The etch step PF3(g) → F (on 1 Ge) + PF2 (on 1 O) (PF3 breaking its P-F bond) on bare GeO2 rutile (110) (1.07 nm² cell) was studied in transition-state theory on rev-vdW-DF2//r²SCAN+rVV10 (remark: not checked against measurements; sensitive to the slab's thickness), where its log10 of the rate of crossing the barrier in s⁻¹ (from the gas at 1 Torr, per free site, 25 °C) equals -0.9, its log10 of the rate of crossing the barrier in s⁻¹ (from the gas at 1 Torr, per free site, 250 °C) equals -0.2, its log10 of the rate of crossing the barrier in s⁻¹ (from the gas at 1 Torr, per free site, 600 °C) equals 0.4, its log10 of the rate constant of crossing the barrier in s⁻¹ (from the adsorbed state, 25 °C) equals 3.0, its log10 of the rate constant of crossing the barrier in s⁻¹ (from the adsorbed state, 250 °C) equals 7.0 and its log10 of the rate constant of crossing the barrier in s⁻¹ (from the adsorbed state, 600 °C) equals 9.1.
Fe on Ni's site at the antiphase boundary on (110) in NiAl (Pm-3m) (with a shift of 1/2[1-11], after sliding sideways from the ideal structure) was studied in PBEsol on r²SCAN geometries (remark: not checked against measurements; this method finds another magnetic state), where its segregation energy (on the site nearest the fault plane, negative if bound) equals 0.200 eV and its segregation energy (on the site near the fault that is lowest in r2SCAN, but not in this method, negative if bound) equals 0.004 eV.
Within r2SCAN, an O atom (bonded to 2 Ga and 1 Zn; 2.66 Å from the defect) at an O vacancy holding one H (charge -1; as H on metal; the missing O was bonded to 1 In and 2 Ga; nearest metals Ga at 1.9 Å, Ga at 1.9 Å, Zn at 3.0 Å, Ga at 3.1 Å and Ga at 3.2 Å) in a-InGaZnO (In:Ga:Zn = 1:2:1) (remark: such values missed their lab check; a learned potential made the glass; it may ionize in a larger cell; metals trap two of the electrons, and in HSE06 such forms are almost never as stable as charge +1; includes a lasting rearrangement of the glass; the sign means little, as η is near 1) is found to have a quadrupole coupling C_Q of ¹⁷O of -5.10 MHz and a field-gradient asymmetry η of 0.93.
Within r2SCAN, cubic SrTiO3 (Pm-3m) doped with Sb on 12.5% of the Ti sites (2.1×10²¹ cm⁻³) (periodic array of neutral dopants, at the undoped r2SCAN lattice, no spin-orbit coupling) (remark: not checked against measurements; forms that distort the whole host were lower) is found to have a number of free electrons per dopant of 1.